- Ge dangling bond (backed by three O) with added OH near the interface of nitrided GeO2 on Ge(001), 5.1 Å deep in a-GeO$_{2}$, measured from interface 1: HISS (remark: one site in one model; the site was built around H, so may be tight; a lower structure may be missing; not checked against measurements) passivation reaction energy (negative if exothermic) exchanging atoms with O$_{2}$ molecules and H$_{2}$ molecules at a Fermi level at mid-gap of Ge -4.34 eV, defect passivation energy with H$_{2}$O as the reactant and 1/2 H$_{2}$ as the byproduct (Fermi energy at the center of the germanium bandgap, negative if exothermic) -1.58 eV
- hexagonal GaN, Pd$_\text{Ga}$ defect, q = +1, S = 1, approx. C3v: PBEsol on HSE06 geometries total spin-up minus spin-down population of the Ga atoms 0.08 electrons, total spin-up minus spin-down population of the N atoms 1.15 electrons, total spin-up minus spin-down population of the Pd atoms 0.76 electrons